{"compound": "tetragonal CdCu2", "space_group": "I41/amd", "method": "r2SCAN meta-GGA", "cell length a [Å]": 4.974, "ρ [g/cm3]": 9.196, "mean nearest-neighbour (NN) spacing [Å]": 2.620, "mean bond length at the Cd site for 16-fold coordination [Å]": 2.943, "experiment": "CdCu2 (P63/mmc): density = 9.01 g/cm³"}